Simulation summary

ScCuAu3Sn (R3m) by LDA (VWN) (remark: doubtful: it includes the strain energy of another functional's geometry) => energy of mixing ΔE_mix (reference states: ScCu4Sn and ScAu4Sn, both in space group F-43m) -33.44 meV/atom